Mg2 Pb5 Se2 Te5 [R3m] by PET-OMat-S (machine-learned potential) (remark: without LO-TO splitting) => ω_max(Γ) 254 cm^-1
Mg6 O8 Ti1 [Fm-3m], uniaxial strain ε = +2% along [001] by rigid-ion Morse (force field) (remark: without LO-TO splitting) => ω_max(Γ) 776 cm^-1
Mn1 Ni4 Pt3 [P4/mmm] by r²SCAN (remark: not the ground state; doubtful; without LO-TO splitting) => ω_max(Γ) 261 cm^-1
Hf1 Nb2 Sn1 [P21/m] by PET-OMat-S (machine-learned potential) (remark: without LO-TO splitting) => ω_max(Γ) 226 cm^-1
Bi1 O1 Sb1 Se2 [Cmc21] by MACE-MPA-0+D3(BJ) (machine-learned potential) (remark: without LO-TO splitting) => ω_max(Γ) 383 cm^-1
Nd2 O12 Pb2 W2 Zn1 [R-3] by MACE-MPA-0+D3(BJ) (machine-learned potential) (remark: without LO-TO splitting) => ω_max(Γ) 788 cm^-1
AgCu7 [P2/m] by EAM (force field) (remark: without LO-TO splitting) => ω_max(Γ) 262 cm^-1
ordered Zn0.6Hg0.4S0.8Te0.2 [Imm2] by PET-OMat-S (machine-learned potential) (remark: without LO-TO splitting) => ω_max(Γ) 282 cm^-1
ordered ZnS0.25Se0.5Te0.25 [C222] by PET-OMat-S (machine-learned potential) (remark: without LO-TO splitting) => ω_max(Γ) 286 cm^-1
Au1 H3 K1 [I4/mmm] by vdW-DF2 (remark: without LO-TO splitting) => ω_max(Γ) 1889 cm^-1
RhIn2 [Fddd] by PET-MAD-S 1.6 (machine-learned potential) (remark: without LO-TO splitting) => ω_max(Γ) 235 cm^-1
N6 S1 Sb4 [Pnnm] by SevenNet-0 (machine-learned potential) (remark: without LO-TO splitting) => ω_max(Γ) 794 cm^-1